Calculated properties

* monoclinic Sc2CoGe6 (C2/m): r2SCAN theoretical band gap 0.00 eV
* monoclinic TiNb2MoC4 (P2_1/m): r2SCAN volume 10.8 Å³ per atom
* monoclinic B7O2N5F2 (P2_1): r2SCAN+rVV10 volume 10.3 Å³ per atom
* In8Te (P-3m1), (01-13) surface: r2SCAN (remark: on (01−13), nearest to In) energy of CO2's fragments side by side in r2SCAN 0.78 eV
* tetragonal Ca7PbSe6S2 (P4/mmm): G0W0 with spin-orbit coupling theoretical band gap 2.00 eV
* hexagonal Sr2Zr3N5 (P6_3/mmc): r2SCAN volume 14.1 Å³ per atom
* Ti2SiC MAX phase: r2SCAN+rVV10 magnetic moment 0.00 μB per atom
* orthorhombic TaNbV16N18 (Amm2): r2SCAN formation energy -1.33 eV per atom